Calculated properties

Compound	Space group	System	Functional	Remark	Result
amorphous SiO2 with 4.1 OH per nm²	-	etch step (*O)3Si(OH) + HF(g) + H2O(g) → (*O)3SiF + H2O(g) + H2O(g) (HF replacing OH, with H2O as the proton's relay), at a site where one Si atom starts bonded to O at 1.59, O at 1.61, O at 1.64, O at 1.65 Å, 1.45 nm² cell	transition-state theory on rev-vdW-DF2//r2SCAN+rVV10	r2SCAN+rVV10 missed its lab check on barriers; one patch of a glass that a learned potential made; one site of one small amorphous model; the surface is metastable, as it has a lower form	log10 of the rate constant of crossing the barrier in s⁻¹ (from the adsorbed state, 25 °C) -8.2; log10 of the rate constant of crossing the barrier in s⁻¹ (from the adsorbed state, 250 °C) 0.3; log10 of the rate constant of crossing the barrier in s⁻¹ (from the adsorbed state, 600 °C) 4.8
gaseous GaCpCl2⁺	-	doublet, rearranged, cation of: dichloro(cyclopentadienyl)gallium	ωB97X-D3(BJ)	-	Hirshfeld charge on the Ga atom 0.57 e; Hirshfeld charge on each Cl atom -0.12 e; Hirshfeld spin population on the Ga atom 0.02; Hirshfeld spin population on each Cl atom 0.01
InAs	F-43m	Zr solute atom at an In lattice site, coherent TB on (111),, twinned by rotation, not reflection, net charge +1	HSE06 on r2SCAN geometries	not checked against measurements	segregation energy (on the site nearest the fault plane, negative if bound, from the side of the polar fault on which the guest's energy is lower) -0.056 eV
amorphous Si3N4 with 4.3 NH2 and 4.3 NH per nm²	-	Si atom (in C3H9Si; bonded to 3 C, and to N of the surface) of the adsorbed product of the step N-H* + SiMe3(NMe2) → N-SiMe3* + HNMe2, coverage 0.86 per nm²	r2SCAN+rVV10	one small patch, and a learned potential made the glass; the surface is metastable, as it has a lower form; the product may have lower forms	shortest bond length Si-C 1.87 Å; longest bond length Si-C 1.88 Å; bond length Si-N (to the surface) 1.72 Å; height above the adsorbate-free surface's top heavy atom 0.7 Å
bare Rh(111)	-	C atom (in C8H10O2Ru; bonded to 3 H and C; one of 2 alike) of the adsorbed product of the step Ru(dmbd)(CO)3 → Ru(dmbd)(CO)2* + CO* (dmbd = 2,3-dimethylbutadiene), coverage 1.01 per nm²	RPBE ΔSCF on r2SCAN+rVV10 geometries	not checked against measurements; the product may have lower forms; a charge-transfer final state, so the main line may lie higher	core-level C 1s binding-energy shift (relative to C bonded to 3 H and C in gaseous Ru(dmbd)(CO)3, after adding the adsorbate-free surface's work function) -1.50 eV
a-InGaZnO4	-	O atom (of a hydroxyl; neighbours Ga at 1.91 Å (which has 4 O), In at 2.21 Å (6 O); H at 0.974 Å; 0.97 Å from the defect) at interstitial H (charge -1; as a hydroxyl; nearest metals Ga at 2.5 Å, Ga at 2.7 Å, In at 2.7 Å, Zn at 2.7 Å and Ga at 2.8 Å)	LAK on r2SCAN geometries	such values missed their lab check; a learned potential made the glass; it may ionize in a larger cell; metals trap two of the electrons, and in HSE06 such forms are almost never as stable as charge +1; includes a lasting rearrangement of the glass; the sign means little, as η is near 1	quadrupole coupling C_Q of ¹⁷O -6.28 MHz; field-gradient asymmetry η 0.83
an isolated pair of neutral Cr and Sr atoms	-	lowest electronic state found	scalar-relativistic r2SCAN	-	energy of the next electron configuration found above the lowest (1.8 Å apart) 0.45 eV; energy of the next electron configuration found above the lowest (2 Å apart) 0.47 eV; energy of the next electron configuration found above the lowest (2.2 Å apart) 0.06 eV; energy of the next electron configuration found above the lowest (2.4 Å apart) 0.30 eV; energy of the next electron configuration found above the lowest (2.6 Å apart) 0.53 eV; energy of the next electron configuration found above the lowest (2.8 Å apart) 0.69 eV
pair of neutral Cu and Y atoms in vacuum	-	state: lowest found, energy reference: free atoms	scalar-relativistic ωB97M-V	not checked against measurements	interaction energy (2 Å apart) 0.314 eV; interaction energy (2.2 Å apart) -0.985 eV
the gas-phase dissociative ionization e⁻ + nHexNH2 → CH3CH2CH2CH2CH2CH2⁺ (rearranged) + NH2 + 2 e⁻	-	parent molecule: hexylamine	PBE0-D3(BJ)//ωB97X-D3(BJ)	-	thermochemical threshold energy at 0 K 10.33 eV
monoclinic HfO2	-	Si replacing Hf (SiHf), spin magnetic moments of 1 and 0 μB in charge states +1 and 0, respectively	r2SCAN + one-dimensional multiphonon theory with HSE06 coupling	the host also self-traps holes; from an extrapolated curve; near or past the s-wave limit, so it only shows fast capture; such values missed their lab check badly, and real capture can be far faster	direct multiphonon capture cross-section at 300 K (hole capture at charge 0) 1.1e-17 cm²
cleavage of hydrogen from surface-bound CH3CH(CH3)N, with CH3C(CH3)N and H both staying adsorbed, on CoSi2(111) terminated by silicon	-	-	harmonic transition-state theory on rev-vdW-DF2	this method missed its lab check on barriers	log10 of the forward rate constant in s⁻¹ (200 °C) 9.1; log10 of the forward rate constant in s⁻¹ (300 °C) 9.7; log10 of the forward rate constant in s⁻¹ (400 °C) 10.2; log10 of the backward rate constant in s⁻¹ (300 °C, per site at unit coverages) 3.2
hydrogen-terminated silicon (110) with one hydrogen atom on each outermost silicon atom	-	F atom (bonded to Si of the surface; one of 2 alike) of reacted F2 (split into 2 × F (on Si)), areal coverage of 0.80 per square nanometer	r2SCAN ΔSCF on r2SCAN+rVV10 geometries	other products may be lower	core-level F 1s binding energy (from the vacuum level of the adsorbate-free surface, calibrated to one measured line) 690.59 eV
fluorinated α-Al2O3(0001), θ(F) = 15.3 nm⁻²	-	reaction Al* + 3 F* + 2 Sn(acac)2(g) → Al vacancy + AlF(acac)2(g) + 2 SnF(acac)(g) at a top Al atom (originally bonded to 3 O and 3 F), surface area of 1.37 nm² per cell	HSE06-D3(BJ)//r2SCAN+rVV10	r2SCAN+rVV10 missed its lab check on which materials etch	overall reaction energy per atom removed 3.05 eV
pair of neutral Mg and Ag atoms in vacuum	-	lowest electronic state found, unrestricted calculation	scalar-relativistic r2SCAN	-	net number of unpaired spins (1.3 Å apart) 1; net number of unpaired spins (1.4 Å apart) 1; net number of unpaired spins (1.5 Å apart) 1; net number of unpaired spins (1.6 Å apart) 1; net number of unpaired spins (1.8 Å apart) 1; net number of unpaired spins (2 Å apart) 1
rearranged form of fluorinated rutile TiO2(110), with terminal F and bridging F, after adsorbing 5.2 HF per nm²	-	removal of one surface atom as H2O(g), 1.15 nm² cell	rev-vdW-DF2//r2SCAN+rVV10	not checked against measurements; a rebuilt layer, which a real surface needn't reach; an upper bound; sensitive to the slab's thickness	removal energy (at the easiest site found, with any ligands taken from the surface) 1.12 eV
Hf0.5Zr0.5O2:Sr (3.12 cat%) in the monoclinic P21/c phase with compensating V_O on 1.56% of sites	-	coherent with the (111) plane of the polar phase at 0% biaxial strain, in its own most stable orientation, one SQS supercell (Zr16Hf15SrO63)	r2SCAN+rVV10	not checked against measurements; the monoclinic phase is strongly distorted	shortest edge of the pseudocubic cell 5.082 Å; middle edge of the pseudocubic cell 5.176 Å; longest edge of the pseudocubic cell 5.402 Å
gas-phase reaction AlH2I → AlH + HI	-	-	ωB97M-V	-	magnitude of the transition state's imaginary frequency 659 cm-1; Al-H distance in the transition state (breaking bond) 1.728 Å; Al-I distance in the transition state (breaking bond) 3.019 Å; I-H distance in the transition state (forming bond) 1.907 Å
a-In–Ga–Zn–O with cation ratio In:Ga:Zn = 1:3:2	-	O atom (bonded to 1 In, 1 Ga and 2 Zn at 1.91 to 2.23 Å), undefected host, quenched structure no. 5	r2SCAN with semicore states	such values missed their lab check; a learned potential made the glass	quadrupole coupling C_Q of ¹⁷O 3.07 MHz
zinc-blende SiGe	-	C-vacancy pair (CSi–VSi), ordered alloy, charge state +1, S = 1/2, approximately Cs symmetry	r2SCAN on HSE06 geometries	sensitive to the k-mesh	net spin on all the C atoms 0.06 electrons; net spin on all the Ge atoms 0.67 electrons; net spin on all the Si atoms 0.27 electrons
gas-phase DEA pathway from Sn(SH)4 to the fragment anion SH⁻ and its neutral counterpart Sn(SH)3	-	-	r2SCAN-D4//ωB97X-D3(BJ)	not checked against measurements	thermochemical threshold energy at 0 K 0.52 eV
HfO2 (polar orthorhombic Pca2₁) doped with Mg on 3.12% of the cation sublattice and charge-balanced by vacancies on 1.56% of O sites	-	uniform switching through the tetragonal structure, (001) film, ε_biax = -2%, one quasirandom Hf31MgO63 cell	r2SCAN+rVV10	this method missed its lab check; real films switch at far lower fields	intrinsic coercive field from the path's steepest slope (forward) 16.7 MV/cm; intrinsic coercive field from the path's steepest slope (backward) 14.9 MV/cm
one additional O atom incorporated in an amorphous Al60Ti40 matrix	-	in one cell, at the highest saddle of the easiest endless path, with nearby atoms Al 1.83, Ti 1.91, Ti 1.98, Al 2.00 Å away, without zero-point energy	r2SCAN meta-GGA	not checked against measurements; for H in metallic glasses such barriers are mostly above the measured ones; a learned potential made the glass	activation energy of permeation (per atom, from triplet O2 gas) -2.98 eV; activation energy of diffusion 2.01 eV
reaction 3 RuSi(s) + Ru(acac)3(g) → 3 SiO2(s) + 4 Ru(s) + 39/4 C(s) + 21/4 CH4(g)	-	acac: acetylacetonate	rev-vdW-DF2	this method missed its lab check, putting depositions too far uphill	electronic reaction energy -15.45 eV; reaction free energy with each gas at 1 bar (200 °C) -17.51 eV; reaction free energy with each gas at 1 bar (300 °C) -17.87 eV; reaction free energy with each gas at 1 bar (400 °C) -18.21 eV
PhSH adsorbed on Ru(0001), with a quarter layer of O in hcp hollows (2×2)	-	coverage 0.99 per nm², intact	rev-vdW-DF2	not checked against measurements; at best metastable, as a reacted form is lower in r2SCAN+rVV10	adsorption energy (negative if bound) -1.60 eV
the gas-phase reaction ZnH(CF3) → Zn + CHF3	-	-	r2SCAN-D4//PBE0-D3(BJ)	not checked against measurements	reaction enthalpy at 298 K -25.4 kJ/mol
SiH3(OH) adsorption complex on clean Cu(111)	-	not dissociated, surface concentration 1.14E14 cm-2	rev-vdW-DF2	the same calculation in r2SCAN+rVV10 missed its lab check; at best metastable, as a reacted form is lower in r2SCAN+rVV10	adsorption energy (negative if bound) -0.43 eV
an O vacancy holding one H in amorphous In-Ga oxide (In:Ga = 1:2)	-	charge 0, with H bonded to In at 1.84 Å, In at 2.05 Å, Ga at 2.19 Å, and 2.64 Å from the nearest O	r2SCAN meta-GGA	a learned potential made the glass	Bader charge of H -0.46 e
gaseous OsC8F6HN2O3, the monomer of Os2(C5HF6N2)2(CO)6 (C5HF6N2 has SMILES FC(F)(F)c1cc(C(F)(F)F)[n-]n1)	-	from the crystal with space group P-421m, 2 formula units per primitive cell	rev-vdW-DF2	-	dipole moment 1.10 D; lowest harmonic wavenumber 10 cm-1
gaseous tetraethyltin (SnEt4)	-	C atom (bonded to 2 H, C and Sn; one of 4 alike), single molecule in vacuum	r2SCAN ΔSCF on r2SCAN+rVV10 geometries	-	core-level C 1s binding energy (from the vacuum level, calibrated to one measured line) 289.45 eV; core-level C 1s binding-energy shift (relative to C bonded to 4 H in gaseous CH4) -1.39 eV; initial-state part of the C 1s shift (relative to C bonded to 4 H in gaseous CH4) 0.23 eV; final-state (screening) part of the C 1s shift (relative to C bonded to 4 H in gaseous CH4) -1.62 eV
gas-phase reaction Ti(NMe2)(OMe)3 → Ti(NMe2)(OMe)2 + OMe	-	-	a collision-limit estimate on PBE0-D3(BJ)	not checked against measurements	log10 of an upper bound on the high-pressure rate constant in s⁻¹ (200 °C) -22.9; log10 of an upper bound on the high-pressure rate constant in s⁻¹ (300 °C) -15.6; log10 of an upper bound on the high-pressure rate constant in s⁻¹ (400 °C) -10.4
gaseous InMe2(OH)⁻	-	doublet, anion of: hydroxodimethylindium	ωB97X-D3(BJ)	-	Hirshfeld charge on the In atom 0.14 e; least positive Hirshfeld charge on one methyl ligand -0.36 e; most positive Hirshfeld charge on one methyl ligand -0.34 e; Hirshfeld charge on the hydroxo ligand -0.44 e; Hirshfeld spin population on the In atom 0.72; lowest Hirshfeld spin population on one methyl ligand 0.10
alpha-AlF3 (01-12), 6-fold coordinated site	-	ligand transfer F* + Hhfac → hfac* + HF, which hands hfac to a top Al atom (originally bonded to 6 F), surface area of 1.92 nm² per cell	transition-state theory on ωB97M-V//r2SCAN+rVV10	r2SCAN+rVV10 missed its lab check on barriers	log10 of the rate constant of crossing the barrier in s⁻¹ (from the adsorbed state, 150 °C) -2.9; log10 of the rate constant of crossing the barrier in s⁻¹ (from the adsorbed state, 250 °C) 0.2; log10 of the rate constant of crossing the barrier in s⁻¹ (from the adsorbed state, 350 °C) 2.4